Computed values

CH₂C(O)CHCO + O → CHC(O)CHCO + OH reaction with all species adsorbed on Co(0001) / harmonic transition-state theory on r²SCAN+rVV10//rev-vdW-DF2 (remark: the same calculation in rev-vdW-DF2 missed its lab check on barriers) / log10 of the forward rate constant in site⁻¹ s⁻¹ at 200 °C and unit coverages: -1.7 / log10 of the forward rate constant in site⁻¹ s⁻¹ at 300 °C and unit coverages: 0.9 / log10 of the forward rate constant in site⁻¹ s⁻¹ at 400 °C and unit coverages: 2.7 / 300 °C reverse rate constant per site at unit coverages, log10(k/s⁻¹): 6.3
amorphous SiO₂ surface with an OH density of 4.1 nm⁻², reaction O-H* + Ru(tmm)(CO)3 → O-Ru(CO)3(tmm·H)* (Ru(tmm)(CO)3 = tricarbonyl(trimethylenemethane)ruthenium), in-plane cell area 1.45 nm², pressure of the gas 10 Pa / transition-state theory on ωB97M-V//r²SCAN+rVV10 (remark: r2SCAN+rVV10 missed its lab check on sticking probabilities; one patch of a glass that a learned potential made; the reference surface relaxed to a lower form; the slab has a lower form) / Arrhenius activation energy of the reaction from the adsorbed state at 250 °C: 0.90 eV / decadic logarithm of the rate coefficient in s⁻¹ for reaction out of the adsorbed state at 250 °C: 3.3 / log10 of the reverse rate constant in s⁻¹ at 250 °C: 0.9 / log10 of the forward rate per site in s⁻¹ at 250 °C, ignoring the reverse reaction: -2.7
tungsten disilicide (space group I4/mmm), decohesion between adjacent (100) planes, C11b phase, cleavage at an interlayer spacing of 1.61 Å, mixed W/Si termination on both faces / r²SCAN / decohesion energy without relaxation at a separation of 0.15 Å beyond the equilibrium interplanar spacing: 0.174 J/m² / decohesion energy without relaxation at a separation of 0.3 Å beyond the equilibrium interplanar spacing: 0.613 J/m² / decohesion energy without relaxation at a separation of 0.45 Å beyond the equilibrium interplanar spacing: 1.207 J/m² / decohesion energy without relaxation at a separation of 0.6 Å beyond the equilibrium interplanar spacing: 1.872 J/m² / decohesion energy without relaxation at a separation of 0.8 Å beyond the equilibrium interplanar spacing: 2.750 J/m² / decohesion energy without relaxation at a separation of 1.05 Å beyond the equilibrium interplanar spacing: 3.700 J/m²
alpha-alumina (space group R3̄c), C–Ga defect pair (CO–GaAl), charge +2, C1 symmetry, local vibrational mode: the only one / HSE06 at r²SCAN's lattice (remark: its lab check passed, but had no case like this) / wave number within the harmonic approximation: 973 1/cm
amorphous In-Zn oxide (In:Zn = 1:3), Zn atom (bonded to 4 O; 3.66 Å from the defect) at an O vacancy holding two H (charge +2; as one H on metal and a hydroxyl; the missing O was bonded to 1 In and 3 Zn; nearest metals Zn at 1.9 Å, Zn at 1.9 Å, In at 2.4 Å, Zn at 2.5 Å and Zn at 3.0 Å) / LAK on r²SCAN geometries (remark: such values missed their lab check; a learned potential made the glass) / nuclear quadrupole coupling constant C_Q of ⁶⁷Zn: 20.5 MHz
slab model of the orthorhombic Pca21 HfO₂ (011) surface (free-standing, 8 cation layers), P ∥ c, 4 H₂O(ads) per face, 37 Å² cell / PBEsol on r²SCAN+rVV10 geometries (remark: the same calculation in r2SCAN+rVV10 missed its lab check; includes the effect of the field from its faces' net charge; rough, as the bare film leaves this phase) / ΔE per adsorbed H₂O with respect to the clean film (negative when adsorption is favored): -1.030 eV
amorphous In-Ga-Zn-O (In:Ga:Zn = 1:3:6), O atom (bonded to 2 In and 1 Zn; to 1 In, 1 Ga and 2 Zn without the defect; 2.03 Å from the defect) at an O vacancy (charge +2; the missing O was bonded to 2 In, 1 Ga and 1 Zn; nearest metals In at 2.0 Å, Zn at 2.2 Å, Ga at 2.3 Å, In at 2.7 Å and Zn at 3.3 Å) / r²SCAN (remark: not checked against measurements; a learned potential made the glass; includes a lasting rearrangement of the glass; without the cell's charged background, about 0.2 eV higher per unit of positive charge; with the core hole its sign may differ) / O 1s binding energy shift without final-state effects, relative to the O average in the defect-free film: -0.02 eV / defect-induced initial-state shift in the O 1s binding energy of the same atom: 0.35 eV
thermal ALD of Ni2Si on Ni-terminated δ-Ni2Si(100) (axes b < a < c) from NiCp(NO), then SiH3CH3, doses: 10 Pa for 2 s then 100 Pa for 10 s, with 5 s purges / a mean-field microkinetic model on optB88-vdW//rev-vdW-DF2 (worse than guessing on published processes) (remark: this model missed its lab check; the precursor already loosens a ligand as it lands; the model has no sink for the precursor's carbon, so any that stays limits growth; saturation is unsure, as dense layers rebuild the surface; self-limited growth, off the film's composition, with solid Si3N4 favoured) / net growth per cycle (GPC) of Ni at 100 °C: 1.7 atoms/nm² / net growth per cycle (GPC) of Si at 100 °C: 3.4 atoms/nm²
gaseous SiFClBr, name: bromochlorofluorosilyl radical / binary-encounter-Bethe (BEB) theory on Hartree-Fock orbitals with an ωB97M-V threshold (remark: not checked against measurements) / rate coefficient for ionization by electron impact (Maxwell–Boltzmann distribution, k_BT_e = 2 eV): 2.2e-16 m³/s / rate coefficient for ionization by electron impact (Maxwell–Boltzmann distribution, k_BT_e = 3 eV): 1.9e-15 m³/s / rate coefficient for ionization by electron impact (Maxwell–Boltzmann distribution, k_BT_e = 5 eV): 1.3e-14 m³/s / rate coefficient for ionization by electron impact (Maxwell–Boltzmann distribution, k_BT_e = 10 eV): 6.9e-14 m³/s
bare Cu(111) slab, reaction Mo(NtBu)2(NMe2)2 → Mo(NtBu)2(NMe2)* + NMe2* (Mo(NtBu)2(NMe2)2 = bis(tert-butylimido)bis(dimethylamido)molybdenum), in-plane cell area 1.48 nm² / rev-vdW-DF2//r²SCAN+rVV10 (remark: r2SCAN+rVV10 missed its lab check on barriers) / E_TS − E_IS, with the adsorbed state as initial state (IS): 0.79 eV / E_TS − E(separated reactants): -0.44 eV
IGZO (space group P2/m), Li–vacancy defect pair (LiZn–VIn), ordered-cation cell, In site, coordination number 6 (O), d_avg = 2.19 Å, M = 1 μB (q = -1), M = 2 μB (q = -2), metastable at q = -1 / HISS (remark: may be a broken-symmetry spin state; one charge is never the lowest (negative U); such values missed their lab check) / emission FWHM at 0 K for electron capture in charge state -1: 0.55 eV
the gas-phase reaction AuMe3(PMe3) → AuMe3 + PMe3 / a collision-limit estimate on r²SCAN-D4//PBE0-D3(BJ) (remark: not checked against measurements) / log₁₀ of the upper-bound high-pressure-limit rate coefficient in s⁻¹ at 200 °C: -0.6 / log₁₀ of the upper-bound high-pressure-limit rate coefficient in s⁻¹ at 300 °C: 2.7 / log₁₀ of the upper-bound high-pressure-limit rate coefficient in s⁻¹ at 400 °C: 5.1
single gas-phase pair of neutral Al and Rh atoms, lowest-energy state found, zero impact parameter, as a function of c.m. collision energy / scalar-relativistic r²SCAN (remark: not checked against measurements) / minimum approach distance at an energy of 1000 eV: 0.517 Å / minimum approach distance at an energy of 3000 eV: 0.348 Å
m-ZrO₂(1̄11) fluorinated to 18.0 F per nm², top Zr atom (originally bonded to already come out onto the surface, 6.4 Å from its site, and has 6 F) carrying 4 hfac (the surface has 4 F fewer), rebuilt surface, 1.33 nm² simulation cell / r²SCAN+rVV10 (remark: crowded by its periodic images; the surface has many rebuilt forms, and lower ones may exist; the surface is metastable, as it has a lower form) / Bader charge on Zr: 2.82 e / sum of the Bader charges of the ligands: -2.79 e / displacement of the Zr atom away from the surface: 0.14 Å / shortest Zr–surface bond length: 2.11 Å / CN of Zr to the surface (remaining bonds, excluding ligands): 2
gas-phase dissociative ionization e⁻ + CNMe → CN⁺ + CH3 + 2 e⁻, parent molecule: methyl isocyanide / CCSD(T)//ωB97X-D3(BJ) / thermochemical onset at 0 K: 18.15 eV
silicon, Au–C defect pair (Au_{Si}–Cᵢ), charge 0, spin 3/2, about Cs symmetry, nucleus: Si with 4 Si at 2.32 to 2.36 Å, 3.31 Å from the atom with the most spin, mean of 2 alike / DD-PBE0 on HSE06 geometries (remark: a state with opposed spins is lower; the ground state is unsure; the isotropic part lacks core polarization) / isotropic ²⁹Si hyperfine parameter A_iso: -21.3 MHz / anisotropic HF interaction constant b for ²⁹Si (defined by A∥ = a + 2b): -2.01 MHz
gas-phase dissociative ionization e⁻ + NHMe → CH2=NH⁺ + H + 2 e⁻, parent molecule: methylaminyl radical / PBE0-D3(BJ)//ωB97X-D3(BJ) (remark: not checked against measurements) / thermochemical onset at 0 K: 11.15 eV
gas-phase reaction Ir(acac)(C4H6) → Ir(C4H6) + acac, C4H6: butadiene, acac: acetylacetonato / a collision-limit estimate on CCSD(T)//PBE0-D3(BJ) (remark: not checked against measurements) / log₁₀ of the upper-bound high-pressure-limit rate coefficient in s⁻¹ at 200 °C: -33.9 / log₁₀ of the upper-bound high-pressure-limit rate coefficient in s⁻¹ at 300 °C: -24.2 / log₁₀ of the upper-bound high-pressure-limit rate coefficient in s⁻¹ at 400 °C: -17.5
single gas-phase pair of neutral O and Ta atoms, lowest-energy state found, zero impact parameter, as a function of c.m. collision energy / scalar-relativistic PBE0 (remark: not checked against measurements; lacks spin-orbit coupling, which matters here) / minimum approach distance at an energy of 1 eV: 1.293 Å / minimum approach distance at an energy of 3 eV: 1.264 Å / minimum approach distance at an energy of 10 eV: 1.187 Å / minimum approach distance at an energy of 30 eV: 1.056 Å / minimum approach distance at an energy of 100 eV: 0.861 Å
the reaction MoO2F2* + Si* → MoO2F* + SiF* on Mo(110) / harmonic transition-state theory on RPBE//rev-vdW-DF2 / log10 of the forward rate constant in site⁻¹ s⁻¹ at 200 °C and unit coverages: 7.7 / log10 of the forward rate constant in site⁻¹ s⁻¹ at 300 °C and unit coverages: 8.6 / log10 of the forward rate constant in site⁻¹ s⁻¹ at 400 °C and unit coverages: 9.2 / 300 °C reverse rate constant per site at unit coverages, log10(k/s⁻¹): 2.5
gas-phase fragmentation of the RhH(PF₃)₂⁻ anion to Rh(PF₃)₂⁻ and atomic hydrogen / ωB97M-V//ωB97X-D3(BJ) (remark: not checked against measurements) / dissociation energy D_0: 2.06 eV
gas-phase ligand-exchange reaction TiBr₄ + Si₂H₆ → TiHBr₃ + SiH₃SiH₂Br / ωB97X-D3(BJ) / Ti-H bond length in the first product (bond formed by the reaction): 1.65 Å / Ti-H Mayer BO (bond formed, product 1): 0.97 / Hirshfeld atomic charge of titanium in product 1: 0.34 e / length of the newly formed Si–Br bond in the second product: 2.23 Å / Mayer bond order of the new Si-Br bond in the second product: 1.11 / q_Hirshfeld(Si) at the reaction site in the second product: 0.22 e
gaseous WCl5(SMe2)⁻, triplet, anion of: pentachloro(dimethyl sulfide)tungsten / ωB97X-D3(BJ) / q_Hirshfeld(W): 0.30 e / algebraically smallest Hirshfeld charge of an individual chlorine atom: -0.32 e / highest Hirshfeld charge on any Cl atom: -0.27 e / Hirshfeld charge on the dimethyl sulfide ligand: 0.12 e / Hirshfeld atomic spin population of tungsten: 1.53 / least positive Hirshfeld spin population of any chlorine atom: 0.06
aqueous cleavage of the Si-O bond of Si(OH)3-OAl(OH)3⁻ (a cluster model of a silicate of Al) by HF, associative attack at 1 molar etchant, with 3 more water molecules included explicitly / ωB97M-V/C-PCM//B3LYP-D4 (remark: this method missed its lab check; the change with temperature is unreliable; the metal has fewer neighbors than in many solids, so may react far more easily than its film; the metal may hold too few waters; forms with a further bridge, which can be much lower, were left out) / log10 of the Eyring rate constant per bond (s⁻¹) at 80 °C and 1 M etchant: 2.2